Calculated properties

According to GGA-PBEsol, GaInY$_{2}$N$_{4}$ (space group No. 10) has a ⟨d$_{NN}$⟩ (Y site, 6-fold coordination) of 2.363 angstrom.

At the GGA-PBEsol level, Co3PdMn2 (space group P3m1) shows a ρ of 9.723 g/cm³, a mean distance to the closest neighbouring atom of 2.430 angstrom, a lattice constant a of 2.518 angstrom, a lattice constant c of 12.23 angstrom and a ⟨d$_{NN}$⟩ (Mn site, 12-fold coordination) of 2.474 angstrom.

According to GFN1-xTB (tight binding), Ga$_{2}$Al$_{3}$P$_{4}$As (space group No. 160) has a bulk modulus B$_{0}$ of 66 GPa.

According to PBE0@PBE, PbGe$_{3}$Si$_{2}$N$_{8}$ (space group No. 6) (-3.6% strain along [010], no Poisson relaxation) has a theoretical electronic band gap of 3.0 eV.

At the GW (G₀W₀@PBEsol) level, GeO$_{2}$ (space group No. 141) shows a theoretical direct band gap of 5.185 eV. In experiments on GeO2 (rutile, P42/mnm), the optical gap is 5.35 eV (direct-allowed transition).

According to PET-OMat-S (machine-learned potential), CsHgBr$_{3}$ (space group No. 140) (0.5 GPa) has a relative enthalpy ΔH vs. the Pm-3m polymorph of -0.75 meV atom⁻¹.

According to Tersoff (force field), 8H-SiC (space group P63mc) (+0.8% uniaxial strain along [1-100]) has a ΔE vs. the undeformed cell of 0.998 meV atom⁻¹ and a uniaxial stress (tension positive) of 3.965 GPa.

At the GGA-PBE level, HfCrFe$_{2}$ (space group No. 123) (-2.4% [001] uniaxial strain) shows a density of states within about 0.2 eV of the Fermi energy of 1.245 states/eV per atom, an average Fermi velocity of 1.878 10⁵ m/s, a ΔE vs. the undeformed cell of 5.879 meV atom⁻¹ and a uniaxial stress (tension positive) of -5.003 GPa.